Task: estimate the PBEsol result for V_{Al}^{0} (8-fold site) in trigonal Al2Cu2Pt (#156) (30-atom cell).
Answer: average DOS within approximately ±0.4 eV of the Fermi level 0.352 states/eV per atom

Task: estimate the LDA result for Hg_{Ag} in tetragonal AlAgSiSe4 (#82) (1 in 5).
Answer: calculated largest eigenvalue gap in the neighborhood of the Fermi level 0.983 eV and calculated E_LUMO − E_HOMO 0.000 eV

Q: What does PBEsol give for orthorhombic YbCsI3 (001) (#62) (8.3 Å film)?
A: The surface formation energy is 0.17 J/m².

Task: estimate the HSE06 result for Si_{C} (site 1 of 2) in monoclinic Zr5C4O (#12) (1 in 12).
Answer: average DOS within approximately ±0.4 eV of the Fermi level 0.242 states/eV per atom

Q: What does HSE06 give for Ta_{Yb} in hexagonal Laves phase Os2Yb (1 in 12)?
A: The substitution energy is -0.64 eV.

Task: estimate the r2SCAN+D3(BJ) result for a neutral Fe vacancy (11-fold site) in Fe3GeTe2 (P63/mmc) (36-atom cell).
Answer: average DOS within approximately ±0.4 eV of the Fermi level 0.590 states/eV per atom, spin polarization near the Fermi level -19.09 %, total magnetic moment per cell 41.15 Bohr magnetons and highest spin magnetic moment among all atomic sites 2.824 Bohr magnetons

Task: estimate the rev-vdW-DF2 result for an isolated sheet of triclinic GaAuBrI3 (#1) (1 layer).
Answer: heat of formation -0.53 eV atom⁻¹

Task: estimate the PBEsol result for a film with its surfaces parallel to the (100) planes of AgNbHf (about 8 Å thick).
Answer: average DOS within approximately ±0.2 eV of the Fermi level 0.839 states/eV per atom

Task: estimate the HSE03 result for tetragonal Pb2SSe (001) (#129) (12.3 Å film).
Answer: IP 4.63 eV

Q: What does OFR2 give for Cd3SnS2TeSe (Pmm2)?
A: The average DOS within approximately ±0.4 eV of the Fermi level is 0.140 states/eV per atom.

Q: What does DD-r2SCANH give for F_{i}^{0} in trigonal AlLiRb2H6 (#164) (60-atom cell)?
A: The calculated largest eigenvalue gap in the neighborhood of the Fermi level is 2.632 eV, the calculated E_LUMO − E_HOMO is 2.464 eV, the total magnetic moment per cell is 1 Bohr magnetons and the highest spin magnetic moment among all atomic sites is 0.104 Bohr magnetons.

Task: estimate the HSE03 result for orthorhombic ZnCd4S4Te (100) (#44) (8.3 Å film).
Answer: calculated electronic band gap 1.61 eV

Q: What does HSEsol give for an isolated sheet of orthorhombic FeGeOSe (#29) (2 layers) (remark: not the ground state)?
A: The total magnetic moment per atom is 1.00 Bohr magnetons per atom.

Q: What does SOGGA11 give for Ru substituting for Nb in Nb2O5 (P-1) (1 in 8) (remark: doubtful: it includes the strain energy of another functional's geometry)?
A: The substitution energy is 7.51 eV.

Task: estimate the r2SCAN+SOC result for the (10-10) surface of AgIn (P6/mmm) (8.2 Å film) (remark: doubtful: it includes the strain energy of another functional's geometry).
Answer: surface formation energy 0.53 J/m²

Q: What does BEEF-vdW give for rhombohedral AgTi3S6 (11-20) (#148) (5.8 Å film) (remark: doubtful: it includes the strain energy of another functional's geometry)?
A: The surface formation energy is 0.51 J/m².